Computed values

CsInS2 (R-3m); DD-PBE0; calculated minimum direct energy gap 3.251 eV